Simulation summary

* (11-20) CuPt-ordered Ga2PAs surface, film thickness 7.8 Å: PBEsol+D3(BJ) E_vac − E_VBM 5.1 eV
* (11-20) w-boron nitride surface, film thickness 5.1 Å: GGA-PBEsol E_vac − E_VBM 6.6 eV
* Janus SnSSe [#156], 2D sheet, layer count 3: PBE+D3(BJ) (remark: doubtful) E_vac − E_VBM 5.7 eV
* monoclinic GaAlO3 [C2/m], (100) surface, 11.8 Å film: HSE06@PBE E_vac − E_VBM 8.5 eV
* (100) LaSi2NbO8 surface [#119], film thickness 6.9 Å: optB88-vdW E_vac − E_VBM 7.3 eV
* Sn2S3Se, Zr substituting for Sn (next to 5 S and 1 Se) in a sheet, 1 in 12: LDA E_vac − E_VBM 6.3 eV
* (010) tantalum(V) oxide surface [#65], film thickness 19.7 Å: HSE06@PBE E_vac − E_VBM 6.8 eV
* trisilicon tetranitride, slab cut parallel to the (0001) plane, roughly 7 Å in thickness, outermost N sites occupied by P: LDA E_vac − E_VBM 6.1 eV